Simulation summary

When orthorhombic AuGaS2 (space group Ibam) is calculated with r2SCAN+rVV10, the shear modulus is 18 GPa and the Young's modulus is 47 GPa.